DFT results

Compound; Space group; Method; Longitudinal wave velocity of the polycrystalline aggregate [km s⁻¹]; S-wave velocity of the polycrystalline material [km s⁻¹]; Debye temperature derived from elastic moduli [K]
ZnSbTe; Pmn21; GGA-PBEsol; 3.300; 1.547; 176.0